Simulation summary

| Compound | System | Functional | Remark | Result |
|---|---|---|---|---|
| α-cristobalite SiO2(101) with 4.9 single silanols per nm² | band of the antisymmetric deformation of CH3 bonded to N (8 modes per cell) at the reacting site before the step O-Hf(C5H5)(NMe2)2* → O-HfH(C5H5)(NMe2)* + MeN=CH2 (earlier: HfCp(NMe2)3 binds at O-H and loses NMe2 as HNMe2), 1.6 nm² cell | r²SCAN+rVV10 | such values missed their lab check in r2SCAN+rVV10 | harmonic band position averaged over modes with intensities as weights 1482 cm^-1; ω_harm (D in place of H) 1064 cm^-1 |
| dimerized Si(100) slab (2×1 reconstruction, one terminal H per dimer atom) | band of the C-H stretch of CH2 bonded to two C (mixed with the antisymmetric C-H stretch of CH2 bonded to C and Si; one mode per cell) at the reacting site after the step Si-H* + Si(nPr)Cl3 → Si-Si(nPr)Cl2* + HCl, in-plane cell area of 1.2 nm² | rev-vdW-DF2 | the product may have lower forms | wave number (harmonic) 2948 cm^-1 |